1. LaIr (#166), at the lattice parameters of LaCo: DFT (PBEsol) density of states within about 0.2 eV of the Fermi energy 0.566 states/eV per atom, ⟨v<sub>F</sub>⟩ 3.229 10⁵ m/s
2. V<sub>4</sub>WRu (#65), -3% (001) biaxial strain, out-of-plane dimension fixed: r2SCAN+D3(BJ) density of states within about 0.2 eV of the Fermi energy 0.443 states/eV per atom, E(ε) − E(0) 47.14 meV/atom, average in-plane normal stress (+ tensile, − compressive) -20.11 GPa
3. NiCuAl (#63), -1.2% equibiaxial strain in (010): r2SCAN meta-GGA density of states within about 0.2 eV of the Fermi energy 0.282 states/eV per atom, E(ε) − E(0) 3.458 meV/atom, average in-plane normal stress (+ tensile, − compressive) -4.107 GPa
4. ZrWSe<sub>2</sub>Te<sub>2</sub> (#187): DFT-LDA density of states within about 0.2 eV of the Fermi energy 0.633 states/eV per atom